Simulation summary

According to r2SCAN+rVV10, SiHMe3 adsorbed on α-cristobalite SiO2(101) with 4.9 Si-CH3 per nm² (coverage 0.61 per nm², intact) (remark: not checked against measurements) has an adsorbate binding energy E_b (more negative = stronger binding) of -0.29 eV.

At the HSE06-D3//r2SCAN+rVV10 level, SF6 adsorbed on Si(110), with one H on each top Si atom (coverage 0.80 per nm², intact) (remark: not checked against measurements) shows an adsorbate binding energy E_b (more negative = stronger binding) of -0.18 eV.